Calculations on Co3NiAl4 in Im-3m with PBEsol+SOC yield a magnetic moment of 0.09 μB per atom. Calculations on orthorhombic Au2 Ca1 S4 Si1 in Pmn2₁, #31 with r2SCAN+SOC (remark: doubtful: it includes the strain energy of another functional's geometry) yield a formation energy of -0.83 eV per atom. Calculations on rhombohedral Al4 As1 N2 P1 in R3m, #160 with HISS yield a volume of 15.3 Å³ per atom. Calculations on tetragonal Nb-Ta-W compound NbTa₂W₃ in P4/mmm, #123 with PET-MAD-S 1.6 (machine-learned potential) yield a shear modulus (Hill average) of 58.41 GPa, a Young's modulus (Hill average) of 157.9 GPa, an elastic constant C11 of 245.9 GPa, an elastic constant C12 of 142.6 GPa, an elastic constant C13 of 142.9 GPa and an elastic constant C33 of 245.2 GPa. Calculations on monoclinic Cd1 Cu2 Ge1 S1 Se3 in Cm, #8 (at a pressure of 4 GPa) with HSE06 hybrid DFT yield a calculated band gap of 1.24 eV. With r2SCAN+rVV10, we obtain for tetragonal Rh-Ni-Cu compound Rh₂NiCu₄ in I4/mmm, #139 (at the lattice parameters of Rh₂NiZn₄) a density of states within about 0.2 eV of the Fermi level of 0.921 states/eV per atom, a spin polarisation near the Fermi level of -42.29 % and a largest spin moment on one atom of 0.802 μB. With MN15, we obtain for monoclinic vanadium fluoride VF₄ in P2₁/c, #14 a largest spin moment on one atom of 0.995 μB. Calculations on Lu10PN in P2/m with PET-OMAD-S (machine-learned potential) yield a formation energy of -0.47 eV per atom.